{"compound": "CH₂C(O)CHNC* on Cu(111)", "method": "rev-vdW-DF2", "shortest C–Cu bond length between adsorbate and surface [Å]": 1.91, "shortest O–Cu bond length between adsorbate and surface [Å]": 2.03, "d_max(C-N) within the adsorbate [Å]": 1.35, "d_max(C-H) within the adsorbate [Å]": 1.10, "longest C-C bond length in the adsorbate [Å]": 1.45, "C–O bond length in the adsorbate [Å]": 1.33}